First-principles data

| compound | symmetry | system | theory | remark | average electron effective mass [m_e] | experiment |
|---|---|---|---|---|---|---|
| MgZnSe2 | #8 | - | DFT-r2SCAN | - | 0.18 | - |
| Cu2PbO2 | #15 | sheared by +1.12% between the [001] and [010] axes | mBJ | - | 0.45 | - |
| BaPb2As2O8 | #1 | biaxial ε∥ = -2%, (010) plane | DFT-PBEsol | - | 0.51 | - |
| AgAlO2 | #194 | biaxial ε∥ = +0.5%, (0001) plane | DFT-r2SCAN | - | 0.53 | - |
| K2SbNbO6 | #25 | biaxial ε∥ = -1%, (100) plane | RPBE | - | 0.25 | - |
| W2Mo2S7Se | #6 | - | DFT-r2SCAN | doubtful: the k-points may have missed a band edge, or a crossing of bands | 0.62 | - |
| 3C-SiC | #216 | +3% [110] uniaxial strain | DFT-PBEsol | - | 0.30 | unstrained SiC (zincblende, F-43m): electron mass = 0.31 m_e |
| Pb2HfGeN4 | #8 | +3% [100] uniaxial strain | GLLB-SC | - | 0.59 | - |
| ScNbO4 | P-4m2 | at 2 GPa | GLLB-SC | doubtful | 0.94 | - |
| K2ZrO3 | #62 | - | DFT-PBEsol | - | 0.52 | - |
| CaBrCl | #10 | +2.4% (001) biaxial strain, out-of-plane dimension fixed | DFT-PBE | - | 0.60 | - |
| GaAl3O6 | #146 | biaxial ε∥ = -2.4%, (0001) plane | PBE+D3 | - | 0.39 | - |
| AgNCO | #160 | - | DFT-PBEsol | - | 0.70 | - |
| low cristobalite (SiO2) | - | +1.2% [100] uniaxial strain | DFT-PBEsol | - | 0.55 | SiO2 (amorphous): electron mass = 0.5 m_e (film, tunnelling effective mass, thermally grown thin oxide, Fowler-Nordheim tunnelling) |
| K2TaNbO6 | #123 | - | r2SCAN+D3(BJ)-ATM | doubtful | 0.43 | - |
| InAlO3 | #8 | -1.5% [001] uniaxial strain | DFT-r2SCAN | - | 0.29 | - |